We ran r2SCAN+rVV10 on a single Cs atom on free-standing graphene with a six-atom hole (one ring) (at the site where it adsorbs) and found that its Bader effective charge of Cs, positive for electron loss is 0.84 e, its Cs magnetic moment (Hirshfeld) is 0.02 Bohr magnetons, its total spin moment M_tot is 1 Bohr magnetons and its minimum Cs–C separation is 3.15 angstrom. We ran r2SCAN meta-GGA on a single Cs impurity atom in fluorosilicate glass (FSG) (SiOF) with 7% F (for q = +1, averaged over cells with only the lowest-energy site of each counted) (remark: the glass is a bond-switching model) and found that its Bader effective charge of Cs, positive for electron loss is 0.95 e and its total spin moment M_tot is 0 Bohr magnetons. We ran r2SCAN+rVV10 on one Cs atom on free-standing monolayer 1T-PtS2 with one S vacancy in the upper face (where it lands from above) and found that its Bader effective charge of Cs, positive for electron loss is 0.88 e, its Cs magnetic moment (Hirshfeld) is 0.01 Bohr magnetons, its total spin moment M_tot is 1 Bohr magnetons and its minimum Cs–Pt separation is 3.72 angstrom. We ran r2SCAN+rVV10 on one Cs atom on free-standing monolayer h-BN with a 21.8° tilt boundary of pentagons and heptagons, with B-B bonds (where it lands from above) and found that its Bader effective charge of Cs, positive for electron loss is 0.79 e, its Cs magnetic moment (Hirshfeld) is 0.16 Bohr magnetons, its total spin moment M_tot is 1 Bohr magnetons, its minimum Cs–N separation is 3.18 angstrom and its minimum Cs–B separation is 3.27 angstrom.